| compound | symmetry | case | theory | remark | total magnetic moment per cell [μB] | maximum local spin moment [μB] |
|---|---|---|---|---|---|---|
| Ca2 O7 Sb2 | Imma | Ir atom occupying a Sb lattice site (IrSb) (site 1 of 2), substitution level 1/8 | TASK | - | 2 | 1.248 |
| ilmenite LiNbO<sub>3</sub> | - | Re atom occupying a Nb lattice site (ReNb), substitution level 1/8 | LDA | - | 2 | 1.188 |
| cubic perovskite SrSiO<sub>3</sub> | - | Ni atom occupying a Si lattice site (NiSi), substitution level 1/8 | LDA | doubtful: the run may have ended in a false, metastable or unconverged electronic or spin state | 0.088 | 0.010 |
| Ca2 Mn1 O6 Sb1 | P2<sub>1</sub>/m | Cd atom occupying a Mn lattice site (CdMn), substitution level 1/4 | r2SCAN+rVV10 | not the ground state | 11 | 3.416 |